ScZr2Rh4Zn (space group R-3m), -1.5% biaxial strain in the (11-20) plane / PBEsol / average volume per atom: 15.8 Å³/atom
CdMoF6 (space group R-3), +1.6% biaxial strain in the (0001) plane, other dimensions held / r2SCAN+rVV10 / maximum atom-resolved spin moment: 1.280 Bohr magnetons / strain energy: 1.172 meV per atom / direction-averaged in-plane stress σip (positive for tension): 0.775 GPa
MnRhCoAl (space group P-42m) / MACE-MPA-0 (machine-learned potential) / polycrystalline shear wave velocity: 3.365 km/s / Debye temperature from elastic constants: 476.2 K
Sc2Zr3N4 (space group P-3m1) / rSCAN / reflectivity R(λ = 589 nm): 39.42 % / n(589 nm): 1.586 / Im(ñ) at 589 nm: 1.945 / n(193 nm): 2.232 / Im(ñ) at 193 nm: 1.641